DFT results

trigonal Mn2Ga2Se5 (space group P-3m1) by r²SCAN+rVV10 (remark: not the ground state) → net magnetic moment μ 1.11 μ_B/atom
rhombohedral ordered Hg0.5Cd0.5S (space group R3m) by DFT (r2SCAN) → formation enthalpy -0.49 eV/atom
triclinic strontium acetylide (SrC2) (space group P-1), relaxed from P-1 polymorph 2 by hybrid DFT (HSE06) → calculated electronic band gap 3.04 eV
tetragonal Zn9Ni2Au (space group P4/mmm) by MACE-MPA-0 (machine-learned potential) → bulk elastic modulus 103 GPa